Calculated properties

amorphous HfO2 with 6.7 OH per nm², surface Hf atom (bonded to 6 O, and to N of the adsorbate; 1.5 Å below the adsorbate-free surface's top heavy atom) beside reacted Al(NMe2)3 (turned into C6H19AlN3 (with H from the slab, on Hf and O)), coverage 0.84 per nm²
functional: r²SCAN on r²SCAN+rVV10 geometries
remark: one small patch, and a learned potential made the glass; other products may be lower
Bader charge on Hf in the ground state: 2.63 e
q_Bader(Hf) with the core hole (hole charge included): 2.75 e